First-principles data

| compound | space group | method | thermoelectric power of the undoped crystal at 900 K [uV/K] |
|---|---|---|---|
| La1 Mo1 N3 | R3c, #161 | HSE06+SOC | -213 |